Relaxed structures from a DFT study of an O vacancy in a stack of monoclinic HfO2(010) between TiN(001) electrodes with 7.5 more O per nm²

They can include metastable forms and reference structures, such as a clean host or a free molecule. Learned potentials proposed many of the starting structures, and made any amorphous part.

A periodic cell (Hf56N60O127Ti60, net moment 1 μB), relaxed in r2SCAN:
303
Lattice="10.59 0 0 3.6134 10.0883 0 0.1705 -0.6816 30.7804" pbc="T T T"
Ti 1.572 4.247 0.054
Ti 3.892 5.977 0.071
Ti 12.755 8.494 0.051
Ti 3.29 1.721 0.175
N 10.091 4.823 0.216
N 8.298 7.236 0.162
N 9.573 0.388 0.341
N 1.22 2.167 0.322
N 7.587 3.094 0.335
N 3.591 3.857 0.303
N 5.953 5.478 0.251
N 12.431 6.382 0.265
N 4.259 7.988 0.344
N 10.706 8.894 0.259
N 5.306 1.428 0.358
N 6.582 9.708 0.353
Ti 8.319 7.228 2.106
Ti 7.694 3.018 2.246
Ti 10.023 4.724 2.15
Ti 9.453 0.501 2.304
N 7.393 0.917 2.261
Ti 5.346 1.339 2.342
Ti 1.175 2.18 2.326
N 12.097 4.283 2.276
N 8.018 5.146 2.301
Ti 5.981 5.542 2.288
N 3.901 5.954 2.31
Ti 12.407 6.383 2.32
N 12.743 8.474 2.328
Ti 10.657 8.909 2.268
Ti 6.599 9.684 2.337
N 0.925 0.054 2.367
N 3.266 1.749 2.354
N 9.739 2.616 2.393
N 5.638 3.447 2.391
Ti 3.613 3.862 2.369
N 10.351 6.805 2.381
N 6.295 7.615 2.388
Ti 4.244 8.046 2.371
N 8.638 9.302 2.365
Ti 12.076 4.296 4.433
Ti 0.901 0.074 4.489
N 9.438 0.497 4.464
Ti 7.386 0.914 4.473
N 5.333 1.332 4.482
Ti 3.278 1.755 4.46
N 1.208 2.181 4.464
Ti 9.731 2.631 4.464
N 7.698 3.03 4.489
Ti 5.665 3.448 4.495
N 3.577 3.859 4.472
N 10.055 4.707 4.454
Ti 8.034 5.116 4.489
N 5.972 5.531 4.475
Ti 3.896 5.957 4.478
N 12.411 6.386 4.476
Ti 10.353 6.799 4.461
N 8.33 7.21 4.497
Ti 6.307 7.618 4.519
N 4.215 8.057 4.479
Ti 12.718 8.472 4.455
N 10.686 8.888 4.463
Ti 8.655 9.283 4.486
N 6.587 9.734 4.486
N 0.915 0.077 6.597
Ti 9.422 0.49 6.614
Ti 5.322 1.331 6.631
N 3.258 1.771 6.588
Ti 1.196 2.229 6.612
N 9.748 2.613 6.586
N 5.642 3.442 6.622
Ti 3.547 3.869 6.584
N 12.088 4.3 6.565
N 8.034 5.112 6.575
Ti 5.976 5.531 6.63
N 3.891 5.962 6.644
Ti 4.178 8.057 6.58
N 12.741 8.475 6.566
N 8.644 9.302 6.561
Ti 6.621 9.736 6.619
N 7.38 0.913 6.683
Ti 7.73 3.009 6.68
Ti 12.399 6.379 6.668
N 10.364 6.772 6.654
N 6.286 7.631 6.673
Ti 10.688 8.903 6.7
Ti 8.363 7.188 6.791
Ti 10.067 4.685 6.854
N 9.466 0.404 8.596
N 5.223 1.425 8.599
N 1.215 2.194 8.599
N 3.54 3.92 8.604
N 4.202 8.059 8.648
N 10.75 8.842 8.626
N 6.581 9.741 8.625
N 7.685 3.024 8.698
N 5.952 5.53 8.682
N 12.429 6.464 8.692
N 8.294 7.117 8.736
Ti 0.897 0.105 8.775
N 10.085 4.669 8.791
Ti 5.625 3.424 8.895
Ti 3.9 5.94 8.862
Ti 6.227 7.665 8.885
Ti 7.443 0.858 9.038
Ti 3.206 1.87 9.16
Ti 10.366 6.889 9.293
Ti 12.794 8.42 9.258
Ti 9.668 2.591 9.499
Ti 12.156 4.074 9.467
Ti 7.994 5.079 9.569
Ti 8.395 9.742 9.595
O 1.06 0.384 10.534
O 6.409 0.371 10.516
O 8.629 1.281 10.624
O 3.777 0.795 10.748
O 2.736 3.013 10.671
O 5.548 3.293 10.68
O 10.887 3.064 10.828
O 3.916 5.875 10.829
O 11.317 7.819 10.812
O 6.06 7.915 10.819
O 9.328 6.171 10.875
O 8.615 3.722 11.005
O 11.964 5.282 10.985
O 13.642 8.409 11.017
O 6.907 5.511 11.07
O 8.552 8.594 11.112
Hf 4.82 9.094 11.905
Hf 10.277 4.7 11.968
Hf 5.168 4.772 11.967
Hf 10.261 9.159 12.035
Hf 12.873 6.776 12.081
Hf 7.597 7.055 12.175
Hf 3.046 1.904 12.327
Hf 8.344 2.103 12.404
O 1.531 0.74 13.057
O 6.85 0.844 13.061
O 4.465 3.248 13.27
O 11.389 5.86 13.304
O 6.116 5.95 13.322
O 3.497 5.675 13.433
O 11.675 8.341 13.396
O 6.367 8.407 13.402
O 1.884 3.2 13.491
O 7.113 3.332 13.508
O 9.777 3.281 13.481
O 8.76 5.727 13.473
O 3.699 8.223 13.456
O 9.039 8.274 13.501
O 9.443 0.808 13.613
O 4.164 0.785 13.667
Hf 5.739 1.949 14.404
Hf 11.092 1.895 14.388
Hf 4.949 6.994 14.537
Hf 10.264 6.964 14.52
Hf 3.103 4.173 14.843
Hf 12.913 9.227 14.835
Hf 8.387 4.232 14.923
Hf 7.613 9.251 14.881
O 0.39 0.227 15.591
O 5.7 0.24 15.594
O 4.733 5.297 15.679
O 10.025 5.324 15.702
O 4.318 2.819 15.949
O 1.676 2.822 15.977
O 6.957 2.833 15.98
O 3.505 7.872 16.043
O 6.162 7.895 15.974
O 11.466 7.88 15.964
O 8.8 7.87 16.057
O 9.616 2.893 16.161
O 12.708 5.325 16.241
O 3.043 0.249 16.345
O 8.318 0.224 16.305
O 7.392 5.349 16.277
Hf 5.751 4.227 17.039
Hf 11.106 4.246 17.011
Hf 10.209 9.245 17.037
Hf 4.933 9.273 17.054
Hf 8.301 1.888 17.434
Hf 3.061 1.952 17.465
Hf 7.525 7.006 17.505
Hf 12.827 7.012 17.491
O 1.357 0.894 18.174
O 6.61 0.873 18.175
O 5.845 5.915 18.236
O 11.144 5.914 18.222
O 4.499 3.339 18.508
O 7.229 3.335 18.606
O 1.792 3.352 18.61
O 3.659 8.401 18.552
O 6.31 8.388 18.605
O 8.957 8.38 18.559
O 11.616 8.399 18.591
O 3.191 5.921 18.909
O 8.507 5.889 18.895
O 3.975 0.908 18.971
O 9.301 0.984 18.952
Hf 4.877 7.008 19.649
Hf 10.181 7.009 19.646
Hf 11.043 1.918 19.675
Hf 5.708 1.954 19.65
Hf 3.11 4.226 20.08
Hf 8.354 4.268 20.141
Hf 7.576 9.271 20.086
Hf 12.87 9.277 20.08
O 0.405 0.227 20.758
O 5.682 0.246 20.769
O 4.795 5.308 20.81
O 10.085 5.308 20.803
O 1.685 2.832 21.133
O 9.613 2.846 21.092
O 6.947 2.859 21.138
O 6.142 7.875 21.121
O 11.446 7.889 21.107
O 4.318 2.838 21.172
O 3.492 7.902 21.21
O 8.797 7.884 21.198
O 8.324 0.255 21.525
O 7.422 5.325 21.523
O 12.745 5.305 21.495
O 3.033 0.233 21.555
Hf 11.057 4.222 22.217
Hf 5.734 4.233 22.255
Hf 4.937 9.254 22.271
Hf 10.227 9.27 22.255
Hf 3.061 1.945 22.674
Hf 8.341 1.951 22.669
Hf 7.535 7.044 22.691
Hf 12.835 7.003 22.683
O 1.331 0.891 23.367
O 6.632 0.894 23.39
O 11.178 5.886 23.433
O 5.879 5.909 23.478
O 9.768 3.341 23.626
O 4.48 3.348 23.687
O 6.328 8.416 23.734
O 8.972 8.404 23.733
O 11.622 8.391 23.735
O 1.822 3.329 23.754
O 7.108 3.333 23.759
O 3.678 8.394 23.775
O 3.255 5.919 24.047
O 8.564 5.921 24.011
O 3.982 0.912 24.149
O 9.258 0.891 24.121
Hf 10.962 1.97 24.83
Hf 10.204 7.002 24.821
Hf 5.675 1.976 24.876
Hf 4.901 7.029 24.868
Hf 3.043 4.222 25.188
Hf 8.314 4.27 25.183
Hf 7.53 9.307 25.326
Hf 12.847 9.273 25.317
O 10.826 0.338 26.036
O 5.553 0.323 26.118
O 9.535 2.951 26.203
O 11.486 7.889 26.23
O 6.13 8.006 26.215
O 1.62 2.809 26.322
O 6.899 2.883 26.325
O 4.294 2.998 26.275
O 4.494 5.543 26.289
O 9.82 5.493 26.252
O 8.822 7.939 26.298
O 12.463 5.269 26.403
O 7.194 5.357 26.415
O 3.536 7.972 26.453
O 8.141 0.287 26.681
O 2.87 0.382 26.673
Hf 10.252 9.118 27.342
Hf 4.973 9.295 27.37
Hf 10.981 4.167 27.539
Hf 5.701 4.429 27.626
Hf 8.308 2.075 27.682
Hf 3.165 2.121 27.812
Hf 2.81 6.461 27.753
Hf 8.297 6.515 27.763
O 10.026 2.624 28.597
O 4.924 2.816 28.715
O 11.663 5.708 28.652
O 6.6 5.93 28.73
O 9.954 7.495 28.742
O 0.605 0.316 28.948
O 1.919 3.3 28.909
O 7.253 3.409 28.911
O 9.244 5.045 28.853
O 4.053 5.352 28.898
O 7.673 8.141 28.911
O 13.001 7.934 29.045
O 5.242 8.188 29.047
O 6.311 -0.151 29.116
O 3.302 0.753 29.2
O 8.521 0.794 29.23
Ti 10.219 1.421 30.063
Ti 10.577 6.132 30.158
Ti 8.888 8.618 30.235
Ti 6.417 7.105 30.264
Ti 8.193 4.345 30.433
Ti 5.761 2.826 30.477
Ti 4.795 9.306 30.563
Ti 7.477 0.3 30.703

A periodic cell (Hf56N60O127Ti60), relaxed in r2SCAN:
303
Lattice="10.59 0 0 3.6134 10.0883 0 0.1705 -0.6816 30.7804" pbc="T T T"
Ti 1.554 4.238 0.078
Ti 3.884 5.971 0.093
Ti 12.748 8.492 0.059
Ti 3.277 1.711 0.182
N 10.083 4.779 0.212
N 8.3 7.231 0.165
N 9.542 0.401 0.345
N 1.207 2.163 0.322
N 7.617 3.071 0.328
N 3.584 3.85 0.304
N 5.944 5.448 0.26
N 12.421 6.381 0.266
N 4.245 7.99 0.344
N 10.695 8.889 0.26
N 5.299 1.417 0.358
N 6.572 9.713 0.354
Ti 8.312 7.222 2.106
Ti 10.015 4.718 2.168
Ti 9.443 0.497 2.316
N 7.385 0.911 2.265
Ti 5.34 1.331 2.34
Ti 1.166 2.175 2.336
Ti 7.69 3.01 2.257
N 12.092 4.278 2.275
N 8.012 5.138 2.299
Ti 5.978 5.535 2.28
N 3.894 5.95 2.307
Ti 12.397 6.376 2.321
N 12.735 8.471 2.329
Ti 10.648 8.902 2.278
Ti 6.591 9.679 2.343
N 0.914 0.051 2.361
N 3.258 1.744 2.352
N 9.732 2.608 2.39
N 5.634 3.438 2.386
Ti 3.607 3.854 2.369
N 10.344 6.797 2.375
N 6.287 7.608 2.384
Ti 4.237 8.044 2.367
N 8.629 9.297 2.361
Ti 12.072 4.293 4.428
Ti 0.892 0.067 4.489
N 9.431 0.493 4.466
Ti 7.38 0.911 4.473
N 5.326 1.327 4.474
Ti 3.271 1.749 4.457
N 1.201 2.175 4.465
Ti 9.728 2.63 4.465
N 7.692 3.025 4.488
Ti 5.656 3.446 4.494
N 3.57 3.853 4.472
N 10.048 4.702 4.452
Ti 8.026 5.11 4.488
N 5.965 5.524 4.473
Ti 3.889 5.952 4.481
N 12.404 6.382 4.477
Ti 10.347 6.79 4.462
N 8.322 7.205 4.5
Ti 6.296 7.611 4.522
N 4.206 8.053 4.475
Ti 12.708 8.466 4.453
N 10.678 8.884 4.464
Ti 8.647 9.278 4.484
N 6.579 9.729 4.48
N 0.908 0.071 6.593
Ti 9.411 0.488 6.612
Ti 5.318 1.331 6.611
N 3.254 1.76 6.591
Ti 1.188 2.223 6.604
N 9.742 2.607 6.585
N 5.636 3.436 6.62
Ti 3.537 3.86 6.588
N 12.081 4.296 6.568
N 8.029 5.111 6.586
Ti 5.973 5.522 6.632
N 3.882 5.956 6.646
Ti 4.168 8.055 6.576
N 12.727 8.479 6.57
N 8.634 9.305 6.57
Ti 6.617 9.73 6.6
N 7.375 0.914 6.675
Ti 7.727 3.008 6.668
Ti 12.384 6.38 6.671
N 10.355 6.77 6.663
N 6.276 7.625 6.668
Ti 10.676 8.907 6.679
Ti 8.357 7.182 6.754
Ti 10.062 4.676 6.865
N 9.458 0.409 8.597
N 5.246 1.4 8.582
N 1.207 2.174 8.598
N 3.539 3.904 8.599
N 4.193 8.057 8.646
N 10.669 8.869 8.639
N 6.593 9.719 8.616
N 7.685 3.022 8.713
N 5.948 5.516 8.676
N 12.42 6.5 8.681
N 8.294 7.196 8.738
Ti 0.887 0.087 8.755
N 10.069 4.643 8.796
Ti 3.895 5.954 8.817
Ti 6.251 7.667 8.849
Ti 5.606 3.418 8.885
Ti 7.409 0.875 9.039
Ti 3.253 1.762 9.149
Ti 10.347 6.893 9.276
Ti 12.778 8.428 9.255
Ti 9.671 2.544 9.504
Ti 1.598 3.99 9.451
Ti 8.507 9.601 9.46
Ti 8.008 5.02 9.561
O 1.039 0.363 10.519
O 6.378 0.38 10.522
O 8.602 1.256 10.635
O 2.734 2.957 10.646
O 3.812 0.734 10.707
O 5.513 3.274 10.681
O 3.91 5.871 10.817
O 11.324 7.806 10.803
O 6.08 7.886 10.819
O 10.867 3 10.864
O 9.34 6.142 10.872
O 8.612 3.704 11.034
O 11.967 5.236 10.958
O 13.644 8.396 11.016
O 6.919 5.491 11.056
O 8.582 8.567 11.098
Hf 5.182 4.785 11.933
Hf 4.843 9.068 11.862
Hf 10.296 4.673 11.963
Hf 12.892 6.735 12.02
Hf 10.276 9.165 12.006
Hf 7.626 7.04 12.141
Hf 3.175 1.866 12.263
Hf 8.403 2.093 12.419
O 1.652 0.702 13.011
O 6.915 0.836 13.079
O 4.541 3.247 13.27
O 11.422 5.844 13.28
O 6.149 5.926 13.315
O 1.979 3.169 13.439
O 3.535 5.677 13.411
O 11.7 8.34 13.389
O 6.405 8.38 13.408
O 8.79 5.718 13.48
O 3.745 8.233 13.46
O 9.067 8.28 13.493
O 9.547 0.778 13.554
O 7.197 3.311 13.554
O 9.844 3.265 13.577
O 4.244 0.766 13.655
Hf 11.219 1.836 14.292
Hf 5.794 1.943 14.402
Hf 4.994 6.989 14.509
Hf 10.308 6.976 14.475
Hf 3.156 4.163 14.793
Hf 12.952 9.22 14.793
Hf 7.646 9.238 14.86
Hf 8.433 4.255 14.959
O 5.718 0.24 15.614
O 0.412 0.26 15.592
O 4.766 5.299 15.673
O 10.074 5.354 15.67
O 1.691 2.84 15.935
O 4.339 2.817 15.948
O 6.969 2.833 16
O 3.535 7.896 16.039
O 6.182 7.896 15.981
O 11.488 7.877 15.961
O 8.816 7.861 16.053
O 2.176 5.371 16.186
O 8.321 0.223 16.266
O 3.056 0.26 16.323
O 7.396 5.358 16.282
O 9.587 3.068 16.545
Hf 5.753 4.234 17.041
Hf 11.206 4.334 16.96
Hf 10.206 9.213 17.024
Hf 4.953 9.275 17.037
Hf 8.224 1.833 17.421
Hf 3.058 1.951 17.443
Hf 7.528 7.009 17.503
Hf 12.859 7.055 17.477
O 6.587 0.831 18.208
O 1.387 0.878 18.183
O 11.172 5.935 18.224
O 5.86 5.908 18.261
O 4.469 3.347 18.505
O 7.224 3.32 18.639
O 1.696 3.362 18.61
O 3.662 8.418 18.552
O 6.313 8.387 18.61
O 8.956 8.363 18.56
O 11.629 8.42 18.583
O 9.341 1.074 18.946
O 3.199 5.925 18.887
O 8.533 5.855 18.866
O 3.964 0.918 18.971
Hf 10.178 7.013 19.649
Hf 11.09 1.833 19.731
Hf 5.688 1.962 19.666
Hf 4.873 7.012 19.654
Hf 3.097 4.236 20.074
Hf 7.565 9.279 20.095
Hf 12.854 9.27 20.084
Hf 8.291 4.316 20.184
O 0.42 0.189 20.77
O 5.662 0.258 20.786
O 4.763 5.317 20.822
O 10.045 5.333 20.818
O 9.617 2.88 20.987
O 1.686 2.829 21.143
O 6.128 7.878 21.132
O 11.435 7.908 21.094
O 4.299 2.848 21.172
O 6.921 2.881 21.165
O 3.467 7.906 21.209
O 8.784 7.89 21.197
O 8.314 0.279 21.496
O 12.715 5.32 21.468
O 7.372 5.359 21.532
O 3.019 0.236 21.556
Hf 11.047 4.229 22.21
Hf 5.699 4.245 22.287
Hf 4.939 9.232 22.314
Hf 10.216 9.273 22.266
Hf 3.052 1.943 22.692
Hf 8.315 1.955 22.671
Hf 12.827 6.997 22.696
Hf 7.525 7.064 22.716
O 1.321 0.889 23.368
O 6.63 0.898 23.396
O 11.164 5.887 23.427
O 5.865 5.923 23.497
O 9.744 3.331 23.576
O 1.803 3.335 23.747
O 4.459 3.345 23.695
O 8.966 8.406 23.734
O 11.616 8.393 23.722
O 7.087 3.343 23.765
O 3.669 8.383 23.784
O 6.322 8.427 23.75
O 3.242 5.908 24.043
O 8.55 5.918 24.007
O 9.246 0.887 24.101
O 3.975 0.906 24.152
Hf 10.939 1.98 24.832
Hf 10.188 6.998 24.833
Hf 5.659 1.982 24.902
Hf 4.883 7.025 24.909
Hf 3.016 4.219 25.209
Hf 8.285 4.281 25.203
Hf 12.829 9.278 25.321
Hf 7.507 9.321 25.362
O 10.801 0.349 26.029
O 5.529 0.33 26.136
O 9.517 2.951 26.179
O 9.803 5.492 26.247
O 11.466 7.896 26.219
O 6.103 8.021 26.232
O 1.602 2.82 26.311
O 6.888 2.891 26.328
O 4.274 2.989 26.272
O 4.476 5.536 26.295
O 8.805 7.94 26.302
O 12.447 5.285 26.405
O 7.175 5.372 26.427
O 3.514 7.979 26.461
O 8.117 0.293 26.663
O 2.838 0.395 26.679
Hf 10.239 9.118 27.352
Hf 4.936 9.323 27.4
Hf 10.97 4.17 27.558
Hf 8.301 2.073 27.688
Hf 5.689 4.446 27.666
Hf 3.151 2.129 27.835
Hf 2.799 6.461 27.775
Hf 8.286 6.525 27.788
O 10.014 2.623 28.583
O 4.916 2.816 28.72
O 11.654 5.713 28.657
O 6.591 5.941 28.749
O 9.951 7.498 28.743
O 1.904 3.308 28.904
O 7.247 3.409 28.913
O 9.238 5.046 28.855
O 4.05 5.35 28.899
O 7.67 8.155 28.921
O 0.571 0.338 28.966
O 12.992 7.941 29.049
O 6.306 -0.145 29.118
O 5.228 8.207 29.053
O 3.288 0.75 29.2
O 8.519 0.78 29.21
Ti 10.166 1.475 30.121
Ti 10.567 6.139 30.174
Ti 6.396 7.153 30.275
Ti 8.888 8.631 30.255
Ti 8.193 4.335 30.442
Ti 5.755 2.808 30.488
Ti 4.755 9.351 30.567
Ti 7.49 0.291 30.701

A periodic cell (Hf56N60O127Ti60, net moment 1 μB), relaxed in r2SCAN:
303
Lattice="10.59 0 0 3.6134 10.0883 0 0.1705 -0.6816 30.7804" pbc="T T T"
Ti 12.761 8.487 0.05
Ti 1.576 4.242 0.055
Ti 3.897 5.969 0.072
Ti 3.294 1.716 0.174
N 10.097 4.814 0.215
N 8.303 7.231 0.161
N 9.575 0.384 0.341
N 1.225 2.161 0.322
N 7.597 3.085 0.332
N 3.596 3.85 0.301
N 5.958 5.469 0.251
N 12.437 6.376 0.264
N 4.264 7.983 0.343
N 10.711 8.887 0.258
N 5.311 1.421 0.358
N 6.586 9.704 0.352
Ti 10.028 4.716 2.149
Ti 8.325 7.221 2.105
Ti 7.7 3.01 2.244
Ti 9.457 0.493 2.306
N 7.398 0.909 2.261
Ti 5.353 1.331 2.34
Ti 1.18 2.172 2.323
N 12.102 4.276 2.273
N 8.024 5.139 2.298
Ti 5.988 5.534 2.285
N 3.907 5.947 2.308
Ti 12.412 6.376 2.319
N 12.749 8.467 2.326
Ti 10.663 8.901 2.265
Ti 6.604 9.678 2.335
N 0.931 0.047 2.365
N 3.271 1.742 2.353
N 9.744 2.609 2.391
N 5.644 3.439 2.389
Ti 3.619 3.854 2.369
N 10.357 6.798 2.378
N 6.301 7.608 2.386
Ti 4.251 8.039 2.369
N 8.643 9.296 2.364
Ti 12.082 4.288 4.431
Ti 0.907 0.066 4.488
N 9.444 0.489 4.463
Ti 7.392 0.906 4.474
N 5.338 1.324 4.484
Ti 3.284 1.747 4.459
N 1.213 2.174 4.461
Ti 9.736 2.623 4.462
N 7.704 3.021 4.487
Ti 5.671 3.438 4.494
N 3.583 3.851 4.469
N 10.06 4.699 4.454
Ti 8.039 5.107 4.487
N 5.978 5.523 4.473
Ti 3.903 5.95 4.476
N 12.418 6.378 4.473
Ti 10.357 6.793 4.46
N 8.336 7.202 4.495
Ti 6.314 7.612 4.518
N 4.222 8.05 4.477
Ti 12.725 8.464 4.454
N 10.692 8.88 4.461
Ti 8.661 9.278 4.485
N 6.593 9.727 4.486
N 0.921 0.071 6.596
Ti 9.43 0.482 6.607
Ti 5.327 1.321 6.639
N 3.261 1.766 6.583
Ti 1.2 2.223 6.612
N 9.753 2.605 6.581
N 5.648 3.434 6.621
Ti 3.554 3.861 6.576
N 12.094 4.292 6.562
N 8.04 5.101 6.57
Ti 5.984 5.523 6.627
N 3.898 5.954 6.64
N 10.372 6.761 6.65
Ti 4.186 8.048 6.578
N 12.751 8.463 6.561
N 8.652 9.292 6.557
Ti 6.627 9.729 6.622
N 7.385 0.904 6.688
Ti 7.734 3 6.682
Ti 12.406 6.367 6.658
N 6.294 7.624 6.675
Ti 10.695 8.892 6.703
Ti 10.072 4.677 6.844
Ti 8.37 7.181 6.794
N 9.472 0.395 8.594
N 5.207 1.432 8.601
N 1.217 2.198 8.597
N 3.542 3.918 8.601
N 4.209 8.052 8.646
N 10.792 8.817 8.617
N 6.582 9.739 8.623
N 7.689 3.014 8.696
N 5.958 5.524 8.681
N 12.436 6.432 8.696
N 8.302 7.078 8.73
Ti 0.899 0.095 8.771
N 10.094 4.663 8.791
Ti 5.635 3.417 8.895
Ti 3.904 5.933 8.861
Ti 6.231 7.652 8.88
Ti 7.471 0.845 9.027
Ti 3.183 1.909 9.157
Ti 10.37 6.879 9.293
Ti 12.799 8.403 9.25
Ti 9.681 2.597 9.508
Ti 12.149 4.112 9.458
Ti 7.995 5.085 9.566
Ti 8.356 9.792 9.638
O 1.065 0.385 10.53
O 6.422 0.357 10.496
O 8.639 1.281 10.624
O 2.733 3.032 10.672
O 5.554 3.291 10.681
O 3.763 0.813 10.766
O 10.891 3.067 10.835
O 3.916 5.873 10.831
O 11.319 7.814 10.813
O 6.059 7.918 10.818
O 9.329 6.173 10.879
O 8.616 3.725 11.005
O 11.962 5.285 10.995
O 13.644 8.408 11.015
O 6.906 5.512 11.07
O 8.55 8.596 11.108
Hf 4.817 9.097 11.904
Hf 10.274 4.702 11.975
Hf 5.168 4.772 11.966
Hf 10.262 9.156 12.029
Hf 12.872 6.781 12.085
Hf 7.592 7.058 12.174
Hf 3.021 1.925 12.339
Hf 8.334 2.107 12.4
O 6.83 0.851 13.043
O 1.511 0.75 13.058
O 4.452 3.256 13.272
O 11.382 5.868 13.308
O 6.109 5.956 13.32
O 3.49 5.682 13.439
O 11.669 8.348 13.397
O 6.361 8.413 13.4
O 1.866 3.214 13.5
O 7.102 3.337 13.505
O 9.766 3.284 13.484
O 8.753 5.731 13.475
O 3.693 8.229 13.457
O 9.033 8.28 13.498
O 9.423 0.817 13.624
O 4.143 0.797 13.671
Hf 11.077 1.9 14.396
Hf 5.73 1.953 14.4
Hf 4.942 6.998 14.537
Hf 10.255 6.969 14.522
Hf 3.096 4.181 14.849
Hf 12.906 9.23 14.838
Hf 8.378 4.235 14.923
Hf 7.606 9.256 14.879
O 0.382 0.23 15.595
O 5.697 0.242 15.588
O 4.727 5.302 15.681
O 10.017 5.326 15.704
O 1.669 2.824 15.981
O 4.312 2.823 15.95
O 6.95 2.836 15.978
O 3.499 7.873 16.045
O 6.156 7.899 15.973
O 11.459 7.882 15.965
O 8.793 7.874 16.056
O 9.609 2.895 16.162
O 12.7 5.328 16.246
O 8.311 0.225 16.308
O 3.038 0.251 16.348
O 7.385 5.352 16.277
Hf 5.745 4.229 17.04
Hf 11.098 4.249 17.014
Hf 10.201 9.249 17.037
Hf 4.927 9.275 17.055
Hf 8.294 1.891 17.435
Hf 3.054 1.955 17.466
Hf 7.518 7.008 17.505
Hf 12.82 7.016 17.494
O 1.35 0.896 18.175
O 6.6 0.877 18.173
O 5.838 5.917 18.237
O 11.137 5.918 18.224
O 4.492 3.341 18.51
O 7.223 3.337 18.606
O 1.784 3.355 18.612
O 3.653 8.404 18.553
O 6.304 8.39 18.606
O 8.95 8.382 18.559
O 11.608 8.403 18.592
O 3.185 5.923 18.91
O 8.501 5.891 18.895
O 3.968 0.911 18.973
O 9.294 0.987 18.953
Hf 4.871 7.009 19.65
Hf 10.175 7.011 19.647
Hf 11.037 1.92 19.676
Hf 5.701 1.956 19.652
Hf 3.105 4.227 20.081
Hf 8.349 4.27 20.141
Hf 7.57 9.272 20.087
Hf 12.864 9.278 20.08
O 0.398 0.228 20.759
O 5.677 0.247 20.769
O 4.789 5.309 20.811
O 10.08 5.31 20.803
O 1.68 2.833 21.134
O 9.608 2.848 21.092
O 6.941 2.86 21.139
O 6.137 7.876 21.121
O 11.44 7.89 21.107
O 4.313 2.84 21.173
O 3.486 7.903 21.21
O 8.791 7.886 21.199
O 8.318 0.257 21.525
O 7.417 5.326 21.523
O 12.739 5.306 21.495
O 3.027 0.234 21.556
Hf 11.052 4.222 22.217
Hf 5.73 4.234 22.256
Hf 4.932 9.255 22.271
Hf 10.221 9.27 22.255
Hf 3.056 1.945 22.675
Hf 8.336 1.951 22.669
Hf 7.529 7.044 22.692
Hf 12.83 7.003 22.683
O 1.327 0.891 23.368
O 6.627 0.894 23.39
O 11.174 5.886 23.433
O 5.874 5.909 23.478
O 9.763 3.341 23.627
O 4.476 3.348 23.688
O 6.323 8.416 23.734
O 8.967 8.404 23.733
O 11.617 8.391 23.734
O 1.817 3.33 23.753
O 7.104 3.334 23.76
O 3.673 8.394 23.775
O 3.25 5.919 24.048
O 8.559 5.92 24.011
O 3.978 0.912 24.15
O 9.254 0.891 24.121
Hf 10.958 1.97 24.831
Hf 10.199 7.002 24.821
Hf 5.671 1.975 24.878
Hf 4.897 7.029 24.868
Hf 3.039 4.221 25.189
Hf 8.311 4.268 25.184
Hf 7.525 9.306 25.327
Hf 12.843 9.272 25.316
O 10.82 0.338 26.037
O 5.547 0.322 26.119
O 9.533 2.951 26.203
O 11.481 7.889 26.227
O 6.124 8.006 26.215
O 1.618 2.808 26.32
O 6.898 2.88 26.325
O 4.291 2.998 26.275
O 4.491 5.543 26.29
O 9.817 5.492 26.252
O 8.817 7.937 26.298
O 12.461 5.269 26.403
O 7.192 5.355 26.416
O 3.531 7.971 26.452
O 8.136 0.286 26.678
O 2.864 0.381 26.673
Hf 10.248 9.116 27.34
Hf 4.967 9.295 27.371
Hf 10.98 4.164 27.54
Hf 5.7 4.428 27.627
Hf 8.308 2.072 27.681
Hf 3.164 2.118 27.813
Hf 2.813 6.455 27.753
Hf 8.298 6.512 27.763
O 10.026 2.621 28.597
O 4.927 2.811 28.714
O 11.665 5.705 28.653
O 6.601 5.928 28.731
O 9.956 7.491 28.741
O 1.92 3.297 28.907
O 7.255 3.405 28.912
O 9.246 5.041 28.853
O 4.055 5.346 28.896
O 7.676 8.139 28.912
O 0.605 0.316 28.95
O 13.007 7.93 29.045
O 5.245 8.189 29.047
O 6.315 -0.155 29.116
O 3.305 0.749 29.199
O 8.527 0.786 29.226
Ti 10.217 1.423 30.068
Ti 10.58 6.128 30.159
Ti 8.892 8.614 30.234
Ti 6.419 7.105 30.263
Ti 8.197 4.338 30.433
Ti 5.766 2.818 30.474
Ti 4.796 9.306 30.563
Ti 7.485 0.292 30.7
